Calculated properties

- MoVS4 [P-6m2], +0.5% (0001) biaxial strain: PBE+D3(BJ) volume 17.0 Å³/atom
- Ge2InSbTe5 [P3m1], +1.6% strain along the [1-100] axis, no transverse cell relaxation: DFT (r2SCAN) density of states within about 0.2 eV of the Fermi level 0.266 states/eV per atom
- Mg2Nb2CrO8 [C2/c]: PBE+U lattice constant a 19.44 Å, lattice constant b 6.073 Å, lattice constant c 5.200 Å, β of the conventional cell 90.70 °
- ordered ZnS0.5Se0.5 [P3m1], -1.5% (0001) biaxial strain: PET-MAD-S 1.6 (machine-learned potential) energy relative to the unstrained cell 4.114 meV/atom, mean in-plane stress, positive in tension -2.113 GPa
- Nb2S5 [C2/m]: DFT-PBE volume 31.0 Å³/atom
- GaBiO4 [P3121], -1.5% (0001) biaxial strain: DFT (r2SCAN) (remark: doubtful) hole mass (harmonic mean over directions) 2.477 m_e
- In2AlP2Sb [Imm2], -0.75% biaxial strain in the (100) plane: DFT-PBE volume 27.2 Å³/atom
- Ge2Sc2Te5 [R3m], 1 GPa: rev-vdW-DF2 lattice constant a 4.056 Å, lattice constant c 52.96 Å, density 5.765 g/cm³, mean distance to the nearest neighbour 2.831 Å, shortest distance from Te to its first shell of neighbours 2.774 Å, longest distance from Te to its first shell of neighbours 3.000 Å
- Si2GeSn [P-6m2], +2.4% biaxial strain in the (0001) plane: DFT-PBEsol lattice constant a 4.150 Å, lattice constant c 13.32 Å, density 4.137 g/cm³, mean distance to the nearest neighbour 2.478 Å, shortest distance from Si to its first shell of neighbours 2.384 Å, longest distance from Si to its first shell of neighbours 2.595 Å
- Sn2Ge3Pb7 [P3m1]: DFT (r2SCAN) density of states within about 0.4 eV of the Fermi level 0.292 states/eV per atom
- SnH [P42/mmc]: DFT-PBE density of states within about 0.2 eV of the Fermi level 0.281 states/eV per atom, mean Fermi velocity 9.661 10⁵ m/s
- TaNb4C5 [P-6m2]: DFT-PBEsol density of states within about 0.2 eV of the Fermi level 0.795 states/eV per atom